DFT results

- CuInPd6 (P4/mmm): HISS (remark: doubtful: it relaxed to a cell whose proportions differ from the given one's by over 8%) near-Fermi-level density of states (DOS, window half-width ≈ 0.4 eV) 0.509 states/eV per atom
- CrIr4 (I4/m), (001) surface, 9.4 Å film: DFT (LDA) magnetic moment 0.28 μ_B/atom
- AlC2Zr3 MAX phase, Si_{C}, on 1 of 16 sublattice sites: PET-MAD-S 1.6 (machine-learned potential) ΔE_sub 2.75 eV
- YPd4Au3 (Pmma): HISS near-Fermi-level density of states (DOS, window half-width ≈ 0.4 eV) 0.224 states/eV per atom
- HfPd3, (0001)-oriented slab, ~12 Å thick: TM near-Fermi-level density of states (DOS, window half-width ≈ 0.2 eV) 0.254 states/eV per atom
- MgCd3STe3 (R3m), (11-20) surface, 4.5 Å film: DFT-PBEsol surface formation energy 0.24 J/m²
- cubic BaZrO3 (Pm-3m): MACE-MPA-0 (machine-learned potential) bulk modulus B0 150 GPa
- HfTeHI (R3m), sheet, 2 layers: r²SCAN+D3(BJ) separation of the outermost nuclei along the surface normal 11.52 Å, mean interlayer spacing ⟨d⟩ 7.532 Å